Calculated properties

compound, symmetry, system, theory, remark, result, measured
(001) orthorhombic HgLiRbTe2 surface, "Pnma, orthorhombic", -, r2SCAN+rVV10, -, ionization potential 4.79 eV, -
MgZr2N3, P-3m1, -, DFT-r2SCAN, -, bulk modulus 210 GPa, -
(100) cubic Ba2CdO6Ta surface, "Fm-3m, cubic", -, r2SCAN+rVV10, -, work function 4.34 eV, -
rhombohedral Gd2Ir3Zn, "R-3m, rhombohedral", -, DFT-r2SCAN, -, density 14.72 g/cm³; energy above competing phases 21 meV/atom; states at Fermi level 0.62 per eV per atom, -
tetragonal Ac2Al5Cd3, "P-4m2, tetragonal", -, DFT-r2SCAN, -, energy of formation -0.38 eV per atom, -
Tl2Sr2O5, Cmc21, -, DFT-r2SCAN, -, net moment 0.00 μB per atom, -
(100) Al3Ga2Lu3O12 garnet surface, -, -, DFT-r2SCAN, may be polar, surface energy 2.49 J/m², -
half-Heusler IrMnSb, -, -, DFT-r2SCAN, -, bulk modulus 138 GPa, -
trigonal BO6SbTe, "P31c, trigonal", -, "r2SCAN, static, by perturbation theory", -, powder-averaged static d 7.43 pm/V; largest static d for like polarisations 9.87 pm/V, -
hexagonal PtTe, "P63/mmc, hexagonal", -, r2SCAN+rVV10, -, density 12.39 g/cm³; energy above competing phases 184 meV/atom; cohesive energy 4.50 eV/atom; states at Fermi level 0.56 per eV per atom, -
(001) monoclinic Se2Te4Zr3 surface, "C2/m, monoclinic", -, r2SCAN+D4, -, work function 5.09 eV, -
Ca2As2O7, Imma, -, DFT-HSE06, -, calculated band gap 3.12 eV, -
Mn2Fe3Al3, C2/m, -, DFT-PBEsol, -, phonon-limited resistivity at 300 K along the best direction 47.06 μΩ cm; mean spin polarisation of a current that phonons alone scatter 31 %; size of the mean spin polarisation of a current that phonons alone scatter 31 %; largest spin polarisation along any direction of a current that phonons alone scatter 51 %, -
tetragonal AlSc4SiTc2, "P4/mmm, tetragonal", -, DFT-r2SCAN, -, bulk modulus 122 GPa, -
orthorhombic O4TaTi, "Cmmm, orthorhombic", -, r2SCAN+rVV10, -, volume 11.1 Å³ per atom, -
rhombohedral Al5CN4, "R3m, rhombohedral", -, DFT-r2SCAN, -, bulk modulus 196 GPa, -
orthorhombic GaIn4N5, "Cmc21, orthorhombic", -, r2SCAN+rVV10, -, volume 14.5 Å³ per atom, -
monoclinic KPS2, "Cc, monoclinic", -, r2SCAN+rVV10, -, density 2.11 g/cm³; energy above competing phases 110 meV/atom; cohesive energy 3.44 eV/atom, -
monoclinic Cr3Fe2O12, "P21/c, monoclinic", -, r2SCAN+U, -, shear modulus 30 GPa; Young's modulus 66 GPa, -
wurtzite AlSb, P63mc, -, DFT-HSE06, -, calculated band gap 1.59 eV, AlSb (F-43m): band gap 1.6 eV (300 K)
trigonal AsCdCl2GeInSe, "P-3m1, trigonal", -, DFT-r2SCAN, -, net moment 0.00 μB per atom, -
Ruddlesden-Popper CdCl4Rb2, -, -, the Bethe-Salpeter equation (on r2SCAN's bands), -, binding energy of the lowest singlet exciton by the Bethe-Salpeter equation 0.952 eV; height of the first bright exciton above the lowest singlet 0.000 meV; separation of the lowest singlet from the first that isn't dark 0.000 meV; total oscillator strength of the first bright exciton 1.41 per nm³; best-polarised oscillator strength of the first bright exciton 2.1 per nm³; height of the lowest singlet exciton above the lowest triplet 132.5 meV, -
tetragonal Ag3GaIn8, "P422, tetragonal", -, DFT-r2SCAN, -, net moment 0.00 μB per atom, -
cubic Al3Ga2O12Y3, "Ia-3d, cubic", "temperature: 300, mass of: Ga, mass: 50.9", "Boltzmann equation in PET-MAD, on a structure that the potential relaxed and DFT didn't, with Ga's mass set to 50.9", -, "mean lattice thermal conductivity at 300 K by the Boltzmann equation in a learned potential, with one element's mass changed 8.74 W/(m K); lattice thermal conductivity in its best direction at 300 K by the Boltzmann equation in a learned potential, with one element's mass changed 8.74 W/(m K); lattice thermal conductivity in its worst direction at 300 K by the Boltzmann equation in a learned potential, with one element's mass changed 8.74 W/(m K); ratio of the best direction's lattice thermal conductivity to the worst's at 300 K by the Boltzmann equation in a learned potential, with one element's mass changed 1.00; mean lattice thermal conductivity with one isotope of each element at 300 K by the Boltzmann equation in a learned potential, with one element's mass changed 8.75 W/(m K); mean width of the phonons, as a share of their frequency, at 300 K by the Boltzmann equation in a learned potential, with one element's mass changed 1.47 %", -
hexagonal AlNbO3, "P-6m2, hexagonal", -, DFT-r2SCAN, -, energy of formation -2.95 eV per atom, -
hexagonal As2CaLa, "P63/mmc, hexagonal", "wavelength: 850, thickness: 1500, diameter: 20, bias: 2, gap: HSE06, bands: hse06", "HSE06, with r2SCAN's spin-orbit correction", -, calculated band gap in the photodiode 0.69 eV, -
cubic Ge4Hf3Ni4Ti, "P-43m, cubic", "gap: HSE06, wavelength: 365, period: 100, width: 27, height: 150", "r2SCAN with the gap of HSE06, with independent particles", -, film's refractive index n at 365 nm 4.02; film's extinction coefficient k at 365 nm 2.49, -
monoclinic Ga5La3O12, "Pm, monoclinic", -, "a photodiode's simulation (drift-diffusion, with HSE06's gap and AMSET on r2SCAN's bands)", -, photodiode bandwidth 10.94 GHz; bandwidth-efficiency product 10.94 GHz; saturation current density 2603.5 A/cm²; quantum efficiency at 213 nm 100 %, -
RuOs3Al12, P-6m2, -, DFT-HSE06, -, net moment 0.00 μB per atom, -
orthorhombic AgNa3Te2, "Ibam, orthorhombic", -, r2SCAN+rVV10, -, energy of formation -0.81 eV per atom, -
rhombohedral GaNOZn, "R3m, rhombohedral", "temperature: 300, grain: 20", Boltzmann equation in the hybrid HSE06, -, "mean lattice thermal conductivity at 300 K by the Boltzmann equation in HSE06 60.09 W/(m K); lattice thermal conductivity in its worst direction at 300 K by the Boltzmann equation in HSE06 56.60 W/(m K); ratio of the best direction's lattice thermal conductivity to the worst's at 300 K by the Boltzmann equation in HSE06 1.09; mean width of the phonons, as a share of their frequency, at 300 K by the Boltzmann equation in HSE06 0.76 %; share of the lattice thermal conductivity that is tunnelling between modes at 300 K by the Boltzmann equation in HSE06 0.45 %; mean lattice thermal conductivity in HSE06 at 300 K in grains of 20 nm 11.3 W/(m K)", -
triclinic Be2Cl2CsI4Li, "P1, triclinic", -, r2SCAN+rVV10, -, volume 32.5 Å³ per atom, -